Calculations on intermetallic CaSc3Zn4 [#123] with r2SCAN yield a lightness (L*) of 75, a CIELAB a* (+ red, − green) of 1, a CIELAB b* (+ yellow, − blue) of 2 and a C* value in CIELAB color space of 2.
Calculations on C15 Ni2Zr with r2SCAN yield a lightness (L*) of 83, a CIELAB a* (+ red, − green) of 2, a CIELAB b* (+ yellow, − blue) of 9 and a C* value in CIELAB color space of 9.
Calculations on RhY2GeSi [#12] with r2SCAN yield a lightness (L*) of 72, a CIELAB a* (+ red, − green) of 2, a CIELAB b* (+ yellow, − blue) of 0.00 and a C* value in CIELAB color space of 2.
With r2SCAN, we obtain for RuPd2Pt [P4mm] a lightness (L*) of 90, a CIELAB a* (+ red, − green) of 1, a CIELAB b* (+ yellow, − blue) of 2 and a C* value in CIELAB color space of 2.
Calculations on ordered Hf0.5Zr0.5Pd2Al [#187] with r2SCAN yield a lightness (L*) of 70, a CIELAB a* (+ red, − green) of -4, a CIELAB b* (+ yellow, − blue) of -8 and a C* value in CIELAB color space of 9.
With r2SCAN, we obtain for Rh4Ca2GeSb3 [#115] a lightness (L*) of 76, a CIELAB a* (+ red, − green) of 3, a CIELAB b* (+ yellow, − blue) of 10 and a C* value in CIELAB color space of 11.
With r2SCAN, we obtain for intermetallic ZrNi2Ga5 [#139] a lightness (L*) of 79, a CIELAB a* (+ red, − green) of 2, a CIELAB b* (+ yellow, − blue) of 2 and a C* value in CIELAB color space of 3.
With r2SCAN, we obtain for antiperovskite AgMn3N a lightness (L*) of 73, a CIELAB a* (+ red, − green) of 4, a CIELAB b* (+ yellow, − blue) of -1 and a C* value in CIELAB color space of 4.
Calculations on intermetallic Pd5Cu6Zn [#71] with r2SCAN yield a lightness (L*) of 82, a CIELAB a* (+ red, − green) of 1, a CIELAB b* (+ yellow, − blue) of 5 and a C* value in CIELAB color space of 5.
With r2SCAN, we obtain for the palladium bismuth arsenide Pd3BiAs [#71] a lightness (L*) of 80, a CIELAB a* (+ red, − green) of 2, a CIELAB b* (+ yellow, − blue) of 3 and a C* value in CIELAB color space of 4.
With r2SCAN, we obtain for intermetallic Hf2Ga3 [#83] a lightness (L*) of 77, a CIELAB a* (+ red, − green) of 1, a CIELAB b* (+ yellow, − blue) of -1 and a C* value in CIELAB color space of 2.
Calculations on the calcium gallium silicide Ca2Ga3Si [#25] with r2SCAN yield a lightness (L*) of 75, a CIELAB a* (+ red, − green) of -9, a CIELAB b* (+ yellow, − blue) of 1 and a C* value in CIELAB color space of 9.
Calculations on the calcium scandium rhodium antimonide Ca2ScRh4Sb3 [#115] with r2SCAN yield a lightness (L*) of 73, a CIELAB a* (+ red, − green) of 2, a CIELAB b* (+ yellow, − blue) of 0.00 and a C* value in CIELAB color space of 2.
Calculations on intermetallic La2Pd3AlSn4 [#115] with r2SCAN yield a lightness (L*) of 77, a CIELAB a* (+ red, − green) of 1, a CIELAB b* (+ yellow, − blue) of 2 and a C* value in CIELAB color space of 2.
With r²SCAN+rVV10, we obtain for intermetallic Ba3Pt2Bi4 [#12] a lightness (L*) of 73, a CIELAB a* (+ red, − green) of 0.00, a CIELAB b* (+ yellow, − blue) of 2 and a C* value in CIELAB color space of 2.
With r2SCAN, we obtain for Y4MgRu2Cu [R-3m] a lightness (L*) of 75, a CIELAB a* (+ red, − green) of -2, a CIELAB b* (+ yellow, − blue) of 2 and a C* value in CIELAB color space of 3.